AlNbO4 (aluminum orthoniobate) (F-43m, no. 216) by hybrid DFT (HSE06) -> electron band mass 0.69 m0
AgCaScF6 (P3) by DFT (PBEsol) (remark: doubtful) -> harmonic mean of the directional hole effective masses 7.188 m0